{"compound": "ordered Ga0.4Al0.6P", "space_group": "No. 8", "system": "Si_Ga, on 1 of 6 sublattice sites", "method": "DFT-PBEsol", "ΔE_sub [eV]": 1.21}
{"compound": "Ga2NbSbO8", "space_group": "No. 8", "system": "Sn_Ga (site 2 of 2), on 1 of 8 sublattice sites", "method": "DFT-r2SCAN", "ΔE_sub [eV]": 2.09}
{"compound": "Hf2ZrC3", "space_group": "No. 164", "system": "Cl_C (next to 3 Hf and 3 Zr), on 1 of 12 sublattice sites", "method": "revPBE", "remark": "doubtful: it includes the strain energy of another functional's geometry", "ΔE_sub [eV]": 1.01}
{"compound": "Ge2SiC", "space_group": "No. 156", "system": "Sb_Ge (next to 1 C), on 1 of 18 sublattice sites", "method": "MACE-MPA-0 (machine-learned potential)", "ΔE_sub [eV]": 0.74}
{"compound": "stannite-type CZTSe", "system": "I_Se, on 1 of 20 sublattice sites", "method": "DFT-r2SCAN", "remark": "doubtful: it includes the strain energy of another functional's geometry", "ΔE_sub [eV]": 0.70}
{"compound": "TiSi (titanium monosilicide)", "space_group": "No. 65", "system": "Sc_Ti, on 1 of 16 sublattice sites", "method": "DFT (LDA)", "remark": "doubtful: it includes the strain energy of another functional's geometry", "ΔE_sub [eV]": 0.21}
{"compound": "NiSbS (nickel antimony sulfide)", "space_group": "No. 198", "system": "Cl_S, on 1 of 8 sublattice sites", "method": "optB88-vdW", "remark": "doubtful: it includes the strain energy of another functional's geometry", "ΔE_sub [eV]": 0.28}
{"compound": "Hf3Si3N8", "space_group": "No. 146", "system": "Ge_N (next to 2 Si), on 1 of 16 sublattice sites", "method": "DFT-PBE", "ΔE_sub [eV]": 4.25}
{"compound": "NaLiAg2Cl4", "space_group": "No. 25", "system": "Ca_Li, on 1 of 4 sublattice sites", "method": "PET-MAD-S 1.6 (machine-learned potential)", "ΔE_sub [eV]": -1.47}
{"compound": "BaSr2Ti3O9", "space_group": "No. 164", "system": "Sc_Ti (site 2 of 2), on 1 of 6 sublattice sites", "method": "r²SCAN+rVV10", "ΔE_sub [eV]": 1.73}
{"compound": "ordered W0.5Mo0.5S2", "space_group": "No. 187", "system": "Nb_W, on 1 of 4 sublattice sites", "method": "PBE+D3(BJ)", "ΔE_sub [eV]": -0.68}
{"compound": "A15 trivanadium silicide", "system": "Mo_V, on 1 of 24 sublattice sites", "method": "DFT-r2SCAN", "ΔE_sub [eV]": -0.04}